r2SCAN+rVV10 run on phosphorus-doped oxide (PSG) with 1 P per 8 Si (Si32P4O74 cell), reaction Si-O + HF → Si-F + H-O of one molecule with one Si-O bond, at one 1.62 Å bond picked as typical, with the attacked Si bonded to 4 O, and the leaving O to 2 Si at an angle of 148° to the bond, with the molecule beside it, before it reacts (remark: the glass is a bond-switching model) finished: Si–O distance (attacked atom to leaving atom) = 1.63 Å, Si(attacked)–F(molecule) distance = 2.68 Å, distance between the F of the molecule and the transferred H = 0.96 Å, separation between the departing oxygen and the hydrogen being transferred = 3.24 Å
r2SCAN+rVV10 run on TiO2:Al,Mo (α-PbO2 type, 2 Al_Ti + 1 Mo_Ti per 8 f.u.), lowest arrangement found, stress-free, space group C2 (remark: not checked against measurements; the α-PbO2-type cell's phonons weren't tested) finished: shortest cell length = 4.507 Å, middle value of the three lattice constants = 4.838 Å, longest cell parameter = 5.468 Å, V/f.u. = 29.81 Å3, maximum atomic offset with respect to the ideal structure = 0.25 Å